Computed values

HSE06-D3(BJ)//r2SCAN+rVV10 predicts that the reaction Hf* + TMEDA(g) → Hf(TMEDA)* (TMEDA = tetramethylethylenediamine) at a top Hf atom (originally bonded to 6 F) on amorphous HfOF2 (1.39 nm² cell) (remark: not checked against measurements; one site of one small amorphous model) has a reaction energy of the ligand's uptake of -2.01 eV.
HSE06-D3(BJ)//r2SCAN+rVV10 predicts that the reaction Pd(NMe2)* + Cl* + HNMe2(g) → Pd(NMe2)2* + HCl(g) at a top Pd atom (originally bonded to 4 Cl) on α-PdCl2, (110) surface (1.55 nm² surface cell) (remark: not checked against measurements) has a reaction energy of the ligand's uptake of 0.32 eV.
r2SCAN+rVV10 gives the reaction AlCl* + F* + SiCl4(g) → AlCl2* + SiFCl3(g) at a top Al atom (originally bonded to 6 F) on α-AlF3(01-12) at its sixfold-coordinated site (1.92 nm² surface cell) (remark: not checked against measurements; a state may be metastable) a reaction energy of the ligand's uptake of 0.34 eV.
r2SCAN+rVV10 predicts that the reaction Zr* + THF(g) → Zr(THF)* at the added Zr atom (originally bonded to 6 F) on (100) surface of β-ZrF4 with one ZrF4 unit added (1.54 nm² surface cell) (remark: not checked against measurements) has a reaction energy of the ligand's uptake of -1.55 eV.
rev-vdW-DF2//r2SCAN+rVV10 gives the reaction MgCl2* + PEt3(g) → MgCl2(PEt3)* at a top Mg atom (originally bonded to 5 O) on adsorbate-free MgO(100) (1.41 nm² surface cell) (remark: not checked against measurements; a state may be metastable) a reaction energy of the ligand's uptake of -0.83 eV.
RPBE//r2SCAN+rVV10 gives the reaction YCl3(THF)* + THF(g) → YCl3(THF)2* at a top Y atom (originally bonded to 5 O) on clean Y2O3(111) surface of the bixbyite phase (1.94 nm² surface cell) (remark: not checked against measurements; a state may be metastable) a reaction energy of the ligand's uptake of 0.55 eV.
ωB97M-V//r2SCAN+rVV10 predicts that the reaction Cd* + F* + HCOOH(g) → Cd(HCOO)* + HF(g) at a top Cd atom (originally bonded to 7 F) on CdF2 surface with (111) orientation (1.50 nm² surface cell) (remark: not checked against measurements; a state may be metastable) has a reaction energy of the ligand's uptake of -0.25 eV.
r2SCAN+rVV10 predicts that the reaction Al(CF3COO)2* + F* + CF3COOH(g) → Al(CF3COO)3* + HF(g) at a top Al atom (originally bonded to 3 F and 3 O) on surface-fluorinated α-Al2O3(0001), 10.2 F nm⁻² (surface: rebuilt, cell area: 1.37 nm²) (remark: not checked against measurements; a state may be metastable; the surface has many rebuilt forms, and lower ones may exist) has a reaction energy of the ligand's uptake of 0.12 eV.
r2SCAN+rVV10 predicts that the reaction Sn(CF3COO)3* + F* + CF3COOH(g) → Sn(CF3COO)4* + HF(g) at a top Sn atom (originally bonded to 6 F) on SnF4 surface with (001) orientation (1.65 nm² surface cell) (remark: not checked against measurements; a state may be metastable) has a reaction energy of the ligand's uptake of 0.13 eV.
ωB97M-V//r2SCAN+rVV10 gives the reaction Hf(OiPr)* + F* + iPrOH(g) → Hf(OiPr)2* + HF(g) at a top Hf atom (originally bonded to 6 F; already out on the surface, 6.3 Å from its lattice site) on F-terminated m-HfO2(-111) (18.3 F nm⁻²) (surface: rebuilt, cell area: 1.31 nm²) (remark: not checked against measurements; a state may be metastable; includes a rearrangement of the surface; the surface has many rebuilt forms, and lower ones may exist; the surface is metastable, as it has a lower form) a reaction energy of the ligand's uptake of -0.32 eV.
rev-vdW-DF2//r2SCAN+rVV10 gives the reaction Ga* + Hacac(g) → Ga(acac)* + H* (on O) at a top Ga atom (originally bonded to 3 O) on clean β-Ga2O3(010) surface (1.37 nm² surface cell) (remark: not checked against measurements; the surface is metastable, as it has a lower form) a reaction energy of the ligand's uptake of -3.28 eV.
RPBE//r2SCAN+rVV10 gives the reaction Li* + F* + Hdmae(g) → Li(dmae)* + HF(g) (dmae = 2-dimethylaminoethoxide) at a top Li atom (originally bonded to 5 F) on LiF surface with (100) orientation (1.18 nm² surface cell) (remark: not checked against measurements) a reaction energy of the ligand's uptake of 1.43 eV.
rev-vdW-DF2//r2SCAN+rVV10 gives the reaction Ga* + F* + SiBr4(g) → GaBr* + SiFBr3(g) at a top Ga atom (originally bonded to 5 F) on GaF3(01-12) at its fivefold site (2.01 nm² surface cell) (remark: not checked against measurements; a state may be metastable) a reaction energy of the ligand's uptake of -0.74 eV.
ωB97M-V//r2SCAN+rVV10 predicts that the reaction Zr(OCH3)3* + F* + Si(CH3)3(OCH3)(g) → Zr(OCH3)4* + SiF(CH3)3(g) at the added Zr atom (originally bonded to 6 F) on (100) surface of β-ZrF4 with one ZrF4 unit added (1.54 nm² surface cell) (remark: not checked against measurements) has a reaction energy of the ligand's uptake of -0.26 eV.
HSE06-D3(BJ)//r2SCAN+rVV10 predicts that the reaction Pb* + PMe3(g) → Pb(PMe3)* at a top Pb atom (originally bonded to 7 F) on β-PbF2 (111) surface (1.35 nm² surface cell) (remark: not checked against measurements) has a reaction energy of the ligand's uptake of -0.84 eV.
RPBE//r2SCAN+rVV10 gives the reaction Ga* + F* + HBr(g) → GaBr* + HF(g) at a top Ga atom (originally bonded to 3 N and 3 F) on GaN(0001) with three F for every four top Ga atoms (1.40 nm² surface cell) (remark: not checked against measurements; the polar slab has an unscreened field) a reaction energy of the ligand's uptake of -0.50 eV.
RPBE//r2SCAN+rVV10 gives the reaction Zn* + F* + CH3COOH(g) → Zn(CH3COO)* + HF(g) at a top Zn atom (originally bonded to 5 F) on ZnF2 surface with (110) orientation (1.65 nm² surface cell) (remark: not checked against measurements) a reaction energy of the ligand's uptake of -0.06 eV.
HSE06-D3(BJ)//r2SCAN+rVV10 predicts that the reaction Fe* + Cl* + CH4(g) → Fe(CH3)* + HCl(g) at a top Fe atom (originally bonded to 5 Cl) on FeCl2(10-14) (1.50 nm² cell) (remark: not checked against measurements) has a reaction energy of the ligand's uptake of 2.45 eV.
RPBE//r2SCAN+rVV10 predicts that the reaction La(C2H5)2* + Cl* + C2H6(g) → La(C2H5)3* + HCl(g) at a top La atom (originally bonded to 8 Cl) on LaCl3 surface with (10-10) orientation (1.96 nm² surface cell) (remark: not checked against measurements) has a reaction energy of the ligand's uptake of 3.29 eV.